First-principles data

We ran PET-OMat-S (machine-learned potential) on ZrMn3In6 (Pm) and found that its v$_t$ (polycrystal) is 1.862 km/s and its Debye characteristic temperature from elastic data is 226.6 K.

We ran PET-OMat-S (machine-learned potential) on Zn$_3$Hg$_2$Se$_2$STe$_2$ (Cm, monoclinic) and found that its v$_t$ (polycrystal) is 1.775 km/s and its Debye characteristic temperature from elastic data is 195.2 K.

When Ni6Ag2Co3CuSn4 (Cm) is calculated with PET-OMat-S (machine-learned potential), the v$_t$ (polycrystal) is 2.107 km/s and the Debye characteristic temperature from elastic data is 293.1 K.

When Mo2Pd10CuAg3 (Amm2) is calculated with EAM (force field), the v$_t$ (polycrystal) is 1.787 km/s and the Debye characteristic temperature from elastic data is 241.4 K.

We ran PBEsol on B$_4$PAs$_2$Sb (R3m, rhombohedral) and found that its v$_t$ (polycrystal) is 4.821 km/s and its Debye characteristic temperature from elastic data is 653.6 K.

We ran PBEsol on Ni$_2$PdCo$_3$ (P4/mmm, tetragonal) and found that its v$_t$ (polycrystal) is 3.330 km/s and its Debye characteristic temperature from elastic data is 494.4 K.

We ran SevenNet-0 (machine-learned potential) on Sn$_6$Co$_4$VMn (Immm, orthorhombic) and found that its v$_t$ (polycrystal) is 2.112 km/s and its Debye characteristic temperature from elastic data is 270.2 K.

When Hf4Bi5Sb3 (Fmm2) is calculated with PET-MAD-S 1.6 (machine-learned potential), the v$_t$ (polycrystal) is 1.594 km/s and the Debye characteristic temperature from elastic data is 180.3 K.

When NbSnPb (Cc) is calculated with r2SCAN, the v$_t$ (polycrystal) is 2.138 km/s and the Debye characteristic temperature from elastic data is 248.3 K.

We ran MACE-MPA-0 (machine-learned potential) on GaAl$_5$Cu$_2$La$_2$ (Amm2, orthorhombic) and found that its v$_t$ (polycrystal) is 3.152 km/s and its Debye characteristic temperature from elastic data is 385.1 K.

We ran PET-MAD-S 1.6 (machine-learned potential) on Zn$_2$HgCdSe$_4$ (Pm, monoclinic) and found that its v$_t$ (polycrystal) is 1.845 km/s and its Debye characteristic temperature from elastic data is 208.4 K.

We ran PET-OMAD-S (machine-learned potential) on Al$_9$Ag$_2$Cu$_4$ (C2, monoclinic) and found that its v$_t$ (polycrystal) is 2.666 km/s and its Debye characteristic temperature from elastic data is 363.9 K.